According to PBEsol, a film with its surfaces parallel to the (112̄0) planes of Ge1 La1 Rh1 (about 8 Å thick (on the ordered crystal's own axes), with Sn for the outermost Ge) has a work function of 4.03 eV.
According to r2SCAN, the (11-20) surface of HfZrO (P3m1) (6.5 Å film) has a work function of 2.94 eV.
According to PBEsol, the (101̄1) surface plane of Ir2 Sc4 Si1 (R3̄m) (15.4 Å film) has a work function of 3.05 eV.
According to r2SCAN, the (101̄0) surface plane of In3 La3 Pt2 (P6̄2m) (6.7 Å film) has a work function of 2.91 eV.